Computed values

With HSE06, we obtain for N on O's site in amorphous Ga-Zn oxide (Ga:Zn = 5:1) (at an O site originally bonded to Ga at 1.87 Å, Ga at 1.93 Å, Ga at 1.95 Å, Fermi level at the conduction band minimum, against ½N2 and ½O2) (remark: a learned potential made the glass; not checked against measurements, and a related check on crystals missed; one site in one model) a formation energy (charge +1) of 6.10 eV and a formation energy (charge -1) of 3.29 eV. Calculations on CoSi(100) (Co/Si termination) with a cyclopentadienyl adlayer (surface cell area 1.17 nm²) with RPBE//rev-vdW-DF2 (remark: not checked against measurements) yield a mean formation energy per adsorbate (0.9 per nm², against CH4(g) and H2(g)) of 6.36 eV, a mean formation energy per adsorbate (1.7 per nm², against CH4(g) and H2(g)) of 6.42 eV, a mean formation energy per adsorbate (2.6 per nm², against CH4(g) and H2(g)) of 6.60 eV, a mean formation energy per adsorbate (3.4 per nm², against CH4(g) and H2(g)) of 6.87 eV, a mean formation energy per adsorbate (4.3 per nm², against CH4(g) and H2(g)) of 7.18 eV and a mean formation energy per adsorbate (5.1 per nm², against CH4(g) and H2(g)) of 7.60 eV. Calculations on the reaction O-AlMe(OiPr)* + O → O-Al(OiPr)(CH2)* + OH (hydrogen abstraction by a radical; following O-H* + AlMe2(OiPr) → O-AlMe(OiPr)* + CH4; the grafted Al is bonded to one O and one OH of the surface) on SiO2(101) surface (α-cristobalite) bearing 4.9 OH/nm² as single silanols (1.63 nm² surface cell) with rev-vdW-DF2//r2SCAN+rVV10 (remark: not checked against measurements; a lower path may exist) yield an activation barrier (from the adsorbed state) of 0.00 eV, a transition-state energy (relative to the separated reactants) of -0.20 eV, a reverse barrier (from the adsorbed products) of 0.26 eV and an overall barrier (largest rise from any state to a later one, desorption included) of 0.26 eV. With ωB97M-V//PBE0-D3(BJ), we obtain for the gas-phase reaction GeH3(NHtBu) → GeH2 + tBuNH2 (remark: not checked against measurements) a reaction enthalpy at 298 K of 138.5 kJ/mol, a Gibbs energy of reaction at 298 K and 1 bar of 92 kJ/mol, a Gibbs energy of reaction at 500 K and 1 bar of 60 kJ/mol and a Gibbs energy of reaction at 700 K and 1 bar of 28 kJ/mol. Calculations on the Si_i defect in Ge (zero net charge) with r2SCAN + T-matrix and Boltzmann transport (remark: this method missed its lab check) yield a threshold defect concentration (lowering the lattice thermal conductivity at 300 K by 10%) of 5.5e+18 cm⁻³ and a threshold defect concentration (lowering the lattice thermal conductivity at 300 K by 50%) of 9.7e+19 cm⁻³. With ωB97X-D3(BJ), we obtain for the TS of the protolysis SiCl(CH3)3(g) + HCl(g) → SiCl2(CH3)2(g) + CH4(g) (singlet-state reaction) a H-C distance (forming bond) of 1.24 Å and a H-C Mayer bond order (forming bond) of 0.52. Calculations on Y-substituted wurtzite AlN (8.33% of all cation sites) with neighboring c-plane cation layers filled one by one (Al44Y4N48 supercell, zero stress, monodomain) with HSE06 (remark: the same calculation in r2SCAN+rVV10 missed its lab check) yield a piezoelectric constant d33 of 6.7 pm/V, a piezoelectric constant d31 of -2.8 pm/V, a piezoelectric constant d15 of -4.1 pm/V and a piezoelectric constant d33,f of a clamped film (along c) of 4.78 pm/V. Calculations on the reaction Sc(C2H5)Cp2* → ScCp2* + C2H5* on Al/Sc-terminated Al3Sc(111) with rev-vdW-DF2 (remark: the saddle has no imaginary mode on a rigid slab) yield a Sc-C distance in the transition state (breaking bond) of 3.00 Å, a net Bader charge on the adsorbate in the transition state of -0.47 e and a zero-point correction to the forward barrier of -0.02 eV. Calculations on TaAl3 (space group I4/mmm) (D022 structure, in tension along [110], other stresses relaxed) with PBEsol (remark: the same calculation in r2SCAN missed its lab check) yield an ideal tensile strength (first peak of the true stress) of 23.8 GPa. Calculations on a surface Al atom (bonded to 3 N, and to F of the adsorbate; 0.1 Å above the adsorbate-free surface's top heavy atom) beside reacted HF (split into F (on Al) and H (on N)) on bare AlN(10-10) (coverage 1.08 per nm²) with r2SCAN on r2SCAN+rVV10 geometries (remark: other products may be lower) yield a Bader charge of Al (ground state) of 2.44 e and a Bader charge of Al (with the core hole, counting its charge) of 2.81 e. Calculations on the gas-phase dissociation AlH3(PMe3)⁺ (in loosely held pieces) → AlH2(PMe3)⁺ + H with ωB97M-V//ωB97X-D3(BJ) (remark: not checked against measurements) yield a dissociation energy at 0 K of 0.97 eV. Calculations on gaseous SiCpF2 (name: (cyclopentadienyl)difluorosilicon) with ωB97X-D3(BJ) yield a zero-point energy of 2.449 eV. Calculations on a •Si≡C_3 centre near the polar-face 4H-SiC/SiO2 interface (0.8 Å into the 4H-SiC from interface 1, the Si face, (0001), of 4H-SiC against SiO2, total charge 0, reaction: Si-H + NH3 → Si-NH2 + H2) with r2SCAN+rVV10 (remark: one path at one site in one model; the bonds that change differ from those named; not checked against measurements) yield a reaction energy (final less initial state) of 0.10 eV. With r2SCAN, we obtain for interstitial H in amorphous In-Zn oxide (In:Zn = 5:1) (charge -1, with H bonded to In at 1.81 Å, In at 2.13 Å, and 2.38 Å from the nearest O) (remark: a learned potential made the glass; this method's wavenumbers just missed their lab check) a highest harmonic wavenumber of H of 1574 cm-1 and a Bader charge of H of -0.45 e. Calculations on atomic N adsorbed on bare Ir(111) (coverage 0.98 per nm²) with vdW-DF2 (remark: the same calculation in r2SCAN+rVV10 missed its lab check) yield an adsorption energy (negative if bound) of -4.93 eV and an adsorption energy (against half a free N2 molecule) of 0.19 eV. Calculations on the reaction CH2CHCH* → CHCHCH* + H* on Co(0001) with rev-vdW-DF2 (remark: not checked against measurements) yield a reaction energy (each species adsorbed separately) of -0.10 eV. With RPBE ΔSCF on r2SCAN+rVV10 geometries, we obtain for a C atom (in C6H16NSi; bonded to 3 H and C; one of 4 alike) of reacted SiH3(NiPr2) (split into C6H16NSi (on O) and H (on Mo)) on Mo(110) with one threefold-site O atom per two top-layer Mo atoms (2×1 periodicity) (coverage 0.89 × 10¹⁴ cm⁻²) (remark: not checked against measurements; other products may be lower; the hole is probably overscreened in this small cell) a core-level C 1s binding-energy shift (relative to C bonded to 3 H and C in gaseous SiH3(NiPr2), after adding the adsorbate-free surface's work function) of -0.02 eV. With r2SCAN-D4//ωB97X-D3(BJ), we obtain for the Cl⁻ + MoF⁺ ion-pair channel of gas-phase MoFCl under electron impact (remark: not checked against measurements) a thermochemical threshold energy at 0 K of 8.76 eV. With HSE06 ΔSCF on r2SCAN+rVV10 geometries, we obtain for a C atom (in C2H5S; bonded to 3 H and C) of reacted EtSH (split into C2H5S (on In) and H (on O)) on bare bixbyite In2O3(111) (coverage 0.56 per nm²) (remark: not checked against measurements; other products may be lower) a core-level C 1s binding-energy shift (relative to C bonded to 3 H and C in gaseous EtSH) of -0.81 eV. Calculations on an O atom (in Cl2HMoO2; bonded to Mo, and to Si of the surface) of reacted MoO2Cl2 (turned into Cl2HMoO2 (with H from the slab, on Si)) on Si(110) slab with every first-layer Si singly terminated by H (coverage 0.80 × 10¹⁴ cm⁻²) with r2SCAN ΔSCF on r2SCAN+rVV10 geometries (remark: not checked against measurements; other products may be lower; less sure, as electrons probably drifted into a level that the hole pulls down) yield a core-level O 1s binding-energy shift (relative to O bonded to Mo in gaseous MoO2Cl2) of -2.27 eV and a final-state (screening) part of the O 1s shift (relative to O bonded to Mo in gaseous MoO2Cl2) of -1.66 eV. Calculations on the dissociation of adsorbed CH3NC into adsorbed CH2NC and H on W(110) with r2SCAN+rVV10//rev-vdW-DF2 (remark: the same calculation in rev-vdW-DF2 missed its lab check) yield an activation barrier from the adsorbed reactant of 0.97 eV. Calculations on an antipolar Pbca HfO2 (011) slab in vacuum (12 cation layers) (hkl relative to a 10.0 Å × 5.2 Å × 5.0 Å cell, unpassivated) with r2SCAN+rVV10 (remark: this method missed its lab check) yield a change from the bulk in the spacing between cation layers 1 and 2 (counted from the surface, mean of both faces) of -10.9 %, a change from the bulk in the spacing between cation layers 2 and 3 (counted from the surface, mean of both faces) of 3.9 %, a change from the bulk in the spacing between cation layers 3 and 4 (counted from the surface, mean of both faces) of 0.0 %, a change from the bulk in the spacing between cation layers 4 and 5 (counted from the surface, mean of both faces) of 0.1 %, a change from the bulk in the spacing between cation layers 5 and 6 (counted from the surface, mean of both faces) of -0.3 % and a change from the bulk in the spacing between cation layers 6 and 7 (counted from the surface, mean of both faces) of 0.2 %. Calculations on the reaction O-H* + Ru(EtCp)2 → O-Ru(EtCp)* + EtCpH (Ru(EtCp)2 = bis(ethylcyclopentadienyl)ruthenium) at a full inhibitor layer of (dimethylamino)trimethylsilane (bound by SiMe3(NMe2) + H* → SiC3H9* + C2H7N; 2.5 per nm²) on disordered RuO2/Ru(0001) with 3.8 OH nm⁻², a stand-in for ruthenium's native oxide (1.57 nm² supercell) with rev-vdW-DF2//r2SCAN+rVV10 (remark: not checked against measurements; a surface atom is drawn up, over an unknown barrier; its electronic state is in doubt; one patch of a glass that a learned potential made) yield a reaction energy (from the separated reactants to the adsorbed products) of 2.07 eV and a reaction energy (from the separated reactants to the separated products) of 2.05 eV. Calculations on CHCHCH* → C2H2* + CH* on Cu(111) with rev-vdW-DF2 (remark: not checked against measurements) yield a reaction energy (each species adsorbed separately) of 0.97 eV.